| formula | space group | system | expt. | functional | remark | result |
|---|---|---|---|---|---|---|
| WSeS | - | sheet | - | PBEsol | doubtful | electron affinity (EA) 3.5 eV |
| CuPt-ordered GaAlAs2 | R3m | neutral As vacancy (next to 1 Al and 3 Ga), 28-atom cell, from the pure elements | - | PBEsol | - | E_f 3.4 eV |
| K2PtC2 | P-3m1 | Pt-site Cu (CuPt), 1/6 substitution | - | PET-OMat-S (machine-learned potential) | - | substitution energy E_sub 1.3 eV |
| ScNbC2 | R-3m | - | - | PBEsol | - | density of states at the Fermi level 0.161 states/eV per atom; average v_F 5.484 10⁵ m/s |
| AuAgAl(11-20) surface | R3m | film 4.4 angstroms in thickness | - | PBE | - | workfunction 4.6 eV |
| fluorite CaF2 | - | F-site Se (SeF), 1/16 substitution | undoped CaF2 (Fm-3m): band gap = 12.6 eV | r²SCAN | doubtful: the cells may differ in a second way, such as a distortion that only some of them made, so their differences needn't come from the stated change | calculated widest band gap in the vicinity of the Fermi level 5.140 eV; calculated HOMO-LUMO gap 0.000 eV |
| In2Ga2TeS3 | R3m | - | - | PBE+D3(BJ) | - | ΔE_f -0.5 eV per atom |
| MnCoSi(001) surface | Pnma | film 10.2 angstroms in thickness | - | PBE | doubtful: it includes the strain energy of another functional's geometry | surface energy γ 2.5 J m⁻² |
| Na3VO4(100) surface | I-42m | film 10.0 angstroms in thickness | - | r²SCAN | - | E_vac − E_VBM 5.6 eV |
| AsP | R3m | - | - | PBE+D3(BJ) | - | crystallographic density D_x 4.815 g/cc; avg. NN distance r_NN 2.426 Å; average distance from As to its 3 nearest neighbors 2.426 Å; average distance from P to its 3 nearest neighbors 2.426 Å |
| AlBN2(11-20) surface | P3m1 | film 5.7 angstroms in thickness | - | LDA | - | electron affinity (EA) 2.9 eV |
| RhF3 | R-3c | neutral interstitial O atom (O_i), 32-atom cell, Rh-rich growth conditions | - | MACE-MPA-0 (machine-learned potential) | - | E_f 2.4 eV |